ZrPdSi (Pnma), neutral Pd vacancy, Pd-rich / r2SCAN meta-GGA / ΔE_f: 2.81 eV
Cu₂Ga₂Se₃Te (C2), neutral Cu vacancy defect (Vac_Cu), Cu-rich regime / r2SCAN+rVV10 / ΔE_f: 0.12 eV